1. TlHBr2 (I4/mcm), (100) surface, slab thickness = 11.0 Å: HISS electron affinity 3.08 eV
2. sodium chromium oxide (Na2CrO4) (I-42m), (100) surface, slab thickness = 8.3 Å: HSE12s calculated smallest direct gap 4.533 eV
3. Sr2AlGeAs (P2_1/m): PET-OMAD-S (machine-learned potential) shear modulus (VRH average) 14.98 GPa, Young's modulus E in the Hill approximation 38.73 GPa, ν_H 0.293, aggregate compressional wave velocity V_P 3.552 km s⁻¹, shear sound speed (polycrystalline) 1.924 km s⁻¹, Debye temperature derived from elastic moduli 208.8 K
4. Ir6Fe3Ni5 intermetallic (Amm2): GGA-PBEsol volumetric mass density 15.65 g/cc, average nearest-neighbor distance ⟨d_NN⟩ 2.506 Å, a-axis length 3.756 Å, b-axis lattice constant 3.758 Å, cell length c 24.27 Å, average nearest-neighbor distance around Ni (CN = 12) 2.565 Å
5. Y2AuZn intermetallic (P4/mmm), neutral yttrium antisite on the zinc site, 32-atom simulation cell, with respect to the elemental phases: PET-OMat-S (machine-learned potential) E_form 1.96 eV
6. zirconium titanium molybdenum carbide (ZrTiMo2C4) (P-1), niobium atom occupying a zirconium lattice site, site fraction 1/4: GGA-PBEsol average DOS within approximately ±0.4 eV of the Fermi level 0.325 states/eV per atom
7. YMnNi4 (F-43m): HSE12 average DOS within approximately ±0.4 eV of the Fermi level 0.381 states/eV per atom, spin polarization P close to the Fermi level -27.95 %, maximum local spin moment 4.457 μ_B
8. hafnium zirconium molybdenum carbide (HfZr2MoC4) (R3m), neutral zirconium antisite on the hafnium site, supercell size: 32 atoms: GGA-PBEsol (remark: doubtful: the cells may differ in a second way, such as a distortion that only some of them made, so their differences needn't come from the stated change) average DOS within approximately ±0.4 eV of the Fermi level 0.266 states/eV per atom
9. niobium tin sulfide (Nb6SnS8) (P-3), phosphorus atom occupying a sulfur lattice site (6-fold site), site fraction 1/16: GGA-PBEsol a-axis length 9.453 Å, cell length c 3.372 Å, mean dopant–neighbour distance over the 6 closest atoms 2.517 Å, change in cell volume per atom 0.129 %
10. cobalt sulfide (Co2S25) (P1), dopants on mutually distant sites: r2SCAN+rVV10 (remark: doubtful: it includes the strain energy of another functional's geometry) energy change ΔE on forming the pair from isolated defects -1.361 eV
11. Rb2CrCl4 (I4/mmm), (100) surface, 5.0 Å film: r2SCAN+rVV10 magnetic moment per atom 0.57 Bohr magnetons per atom
12. Sc2IrNi2Pt (C2/m): HSE shear sound speed (polycrystalline) 2.562 km s⁻¹, Debye temperature derived from elastic moduli 345.9 K